A Ga atom (bonded to 4 O; 3.26 Å from the defect) at interstitial H (charge -1; as a hydroxyl; nearest metals Ga at 2.6 Å, In at 2.7 Å, In at 2.7 Å, In at 2.9 Å and Zn at 3.0 Å) in amorphous InGaZnO4 of low density (5.24 g/cm³) was studied in DFT-r2SCAN (remark: such values missed their lab check; a learned potential made the glass; metals trap two of the electrons, and in HSE06 such forms are almost never as stable as charge +1; includes a lasting rearrangement of the glass), where its ⁷¹Ga quadrupolar coupling constant C_Q equals 13.2 MHz and its asymmetry parameter η of the electric field gradient tensor equals 0.72.